Computed values

r²SCAN gives Li7Ni2N3 [P6/mmm] a density of 2.67 g/cm³ and an energy of cohesion of 3.31 eV per atom.
r²SCAN gives Mn3SiN4 [I-4m2, #119] an E_form of -0.54 eV per atom.
r²SCAN predicts that ScCo2C2 [P-3m1, #164] has a net magnetization of 0.00 μ_B/atom.
r2SCAN+rVV10 predicts that Tl2Au2HfSe4 [P42/nnm, #134] has a volume of 27.1 Å³/atom.